Computed values

a mean-field microkinetic model on rev-vdW-DF2 (worse than guessing on published processes) gives molybdenum thermal ALD on Mo(110), metal precursor MoBr4, co-reactant 1,3-C6H8 (1,3-cyclohexadiene) (doses: 10 Pa for 2 s then 100 Pa for 10 s, with 5 s purges, chd: 1,3-cyclohexadiene) (remark: this model missed its lab check; no growth of Mo; that may be false, as this functional puts deposition too far uphill) a net Mo growth per cycle at 200 °C of 0.00 atoms/nm², a net Mo growth per cycle at 300 °C of 0.00 atoms/nm² and a net Mo growth per cycle at 400 °C of 0.053 atoms/nm².